DFT results

Crystal, Space group, Theory, Remark, Harmonic mean of the directional hole effective masses [mₑ]
Ge3Si3N8, R3, PBEsol, doubtful, 1.435